First-principles data

[GGA-PBEsol] Mo3WN2 in Pmm2: lowest optical phonon at the zone centre (negative if imaginary) = 133.8 cm⁻¹
[GFN1-xTB (tight binding)] Cu7Si in Fm-3m: lowest optical phonon at the zone centre (negative if imaginary) = 42.64 cm⁻¹